| Compound | Symmetry | System | Theory | Result |
|---|---|---|---|---|
| filled skutterudite YRu4P12 | - | P-site S, on 1 of 24 sublattice sites | BEEF-vdW | average DOS within approximately ±0.4 eV of the Fermi level 0.155 states/eV per atom |
| Cs3OsO4 | I4/mmm, no. 139 | neutral O vacancy, 32-atom host supercell | PBEsol | average DOS within approximately ±0.4 eV of the Fermi level 0.374 states/eV per atom; spin polarization P close to the Fermi level 52.14 %; total magnetization of the cell 5.968 μ_B; maximum site-projected spin moment 0.783 μ_B |